Simulation summary

[r²SCAN] TaTi2ReS8 (P2/m): calculated bandgap energy = 0.00 eV